DFT results

compound & symmetry & theory & result \\
\hline
ZnMg$_2$CdTe$_4$ & Pmm2 & HSE & computed smallest valence-to-conduction band gap at the same k-point 2.361 eV \\
MgCd3Zn2Se6 & P3m1 & PET-OMAD-S+D3(BJ) (machine-learned potential) & mean atomic volume 25.0 Å³/atom \\
Al$_6$NiRh$_3$ & Amm2 & GGA-PBEsol & formation energy per atom -0.78 eV per atom \\
Na$_6$Rb$_3$SbAs$_2$O$_{12}$ & I222 & r²SCAN & mean atomic volume 16.1 Å³/atom \\